Crystal	Case	Method	Remark	EB(Mo 3d5/2) (EF = 0, calibrated to one experimental line) [eV]	Mo 3d5/2 chemical shift referenced to the substrate's own Mo 3d5/2 line [eV]
adsorbate-free Mo (110) facet	surface Mo atom (bonded to H and 10 Mo, and to Si of the adsorbate; 0.1 Å above the adsorbate-free surface's top heavy atom; one of 6 alike) beside intact adsorbed trisilylamine, coverage 0.89 × 10¹⁴ cm⁻²	PBEsol ΔSCF on r²SCAN+rVV10 geometries	its lab check passed, but had no case like this; partly dissociated, with a bond stretched by over 18%; at best metastable, as a reacted form is lower	227.67	-0.22